monoclinic HfO2, (Nb_Hf–La_Hf) defect complex, charge +1, spin 1/2, about C1 symmetry, nucleus: Hf with 7 O at 2.02 to 2.22 Å, 2.22 Å from the atom with the most spin | HSE (remark: the isotropic part lacks core polarization) | principal component of A(¹⁷⁷Hf) with the smallest absolute value: -7.32 MHz | principal component of A(¹⁷⁷Hf) with the second-largest magnitude: -7.47 MHz | hafnium-177 hyperfine interaction tensor eigenvalue farthest from zero: -8.50 MHz